Calculated properties

| Formula | System | Theory | Closest N(ads)–Ru(surf) contact [angstrom] | r_max(C–N), adsorbate-internal bonds [angstrom] | C-C bond length of the adsorbed species [angstrom] |
|---|---|---|---|---|---|
| Me-amd adsorbed on Ru(0001) precovered with 9.8 O per nm² | 1.02 nm² cell, Me-amd: N,N'-dimethylacetamidinate | rev-vdW-DF2 | 2.11 | 1.48 | 1.51 |